DFT results

* amorphous In-Ga-O with In:Ga = 1:2, O atom (bonded to 3 Ga at 1.83 to 2.00 Å), quenched structure 3, no defects: HSE06 on r2SCAN geometries (remark: such values missed their lab check; a learned potential made the glass) ¹⁷O NMR quadrupolar coupling parameter C_Q 5.74 MHz
* SiMe3(NMe2) adsorbed on Si(111), with one F on each top Si atom, intact molecule, surface coverage 0.87 nm^-2: HSE06-D3//r2SCAN+rVV10 (remark: not checked against measurements; the gap nearly closes, so it's sensitive to the cell and method; an idealized termination) adsorption energy, negative when adsorption is favourable -0.40 eV
* amorphous HfO2 with 6.7 OH groups/nm², Hf atom (in C6H17HfN2O; bonded to O and 2 N, and to 3 O of the surface) of the adsorbed product of the step O-Hf(NEtMe)3* + H2O → O-Hf(NEtMe)2(OH)* + HNEtMe (earlier: Hf(NEtMe)4 binds at O-H and loses NEtMe as HNEtMe), areal coverage of 0.84 per square nanometer: PBEsol ΔSCF on r2SCAN+rVV10 geometries (remark: its lab check passed, but had no case like this; one small patch, and a learned potential made the glass; its calibration, in a metal, may not carry over; the product may have lower forms; less sure for a transition metal in a compound) Hf 4f7/2 binding energy (referenced to the vacuum level of the adsorbate-free surface, calibrated to one measured line) 19.58 eV
* amorphous In-Zn oxide (In:Zn = 2:1), O atom (bonded to 2 In and 2 Zn; 3.49 Å from the defect) at an O vacancy (charge +2; the missing O was bonded to 2 In and 2 Zn; nearest metals Zn at 2.1 Å, In at 2.4 Å, Zn at 2.5 Å, In at 2.7 Å and In at 3.2 Å): r²SCAN (remark: such values missed their lab check; a learned potential made the glass) ¹⁷O NMR quadrupolar coupling parameter C_Q 3.05 MHz, quadrupole asymmetry parameter η 0.20
* beta-gallium oxide (space group C2/m), complex formed by an O vacancy and substitutional C on the O site, on O bonded to 3 Ga at 1.91 Å on average and O bonded to 4 Ga at 2.01 Å on average, magnetization 0 μB per cell at charge 0 and 1 μB per cell at charge -1: DD-r2SCAN (remark: one charge is never the lowest (negative U)) (-1/0) level relative to the valence band maximum 4.57 eV, (-1/0) level's depth below the conduction band minimum 0.97 eV
* (0001) surface of fluorinated α-Al2O3, 10.2 F atoms/nm², reaction Al* + 3 F* + 3 CH3SH(g) → Al vacancy + Al(SCH3)3(g) + 3 HF(g) at a top Al atom (originally bonded to 3 F and 3 O), rebuilt surface structure, A_cell = 1.37 nm²: r2SCAN+rVV10 (remark: this method missed its lab check on which materials etch; the surface has many rebuilt forms, and lower ones may exist) overall reaction energy per atom removed 7.07 eV
* ZrSiO4 (space group I41/amd), F on O's site next to La on Zr's site, charge +1, spin 1/2, about C1 symmetry: DD-PBE0 on HSE06 geometries (remark: the defect's images may have set the spin's place) net spin magnetization summed over all F sites 0.00 electrons, net spin magnetization summed over all La sites 0.00 electrons, net spin magnetization summed over all O sites 1.03 electrons, net spin magnetization summed over all Si sites -0.01 electrons, net spin magnetization summed over all Zr sites -0.02 electrons
* InGaZnO4 quenched into the amorphous state at 270 K ps⁻¹, O atom (bonded to 1 In, 1 Ga and 2 Zn; 2.89 Å from the defect) at an O vacancy (charge +2; the missing O was bonded to 1 In, 1 Ga and 1 Zn; nearest metals Zn at 1.9 Å, In at 2.2 Å, Zn at 2.5 Å, Ga at 3.1 Å and Zn at 3.4 Å): LAK on r2SCAN geometries (remark: such values missed their lab check; a learned potential made the glass; includes a lasting rearrangement of the glass) ¹⁷O NMR quadrupolar coupling parameter C_Q 2.94 MHz